Simulation summary

When the reaction O-SiMe2(NMe2)* + O → O-SiOMe(NMe2)* + Me (ligand's substitution by a radical; following O-H* + SiMe2(NMe2)2 → O-SiMe2(NMe2)* + HNMe2; the grafted Si is bonded to one O of the surface) on (101)-oriented alpha-cristobalite SiO2 with a silanol number of 4.9 OH/nm2 (all single silanols) (in-plane supercell area of 1.63 nm²) is calculated with r2SCAN+rVV10, the length of the newly formed Si–O bond in the product is 1.56 angstrom.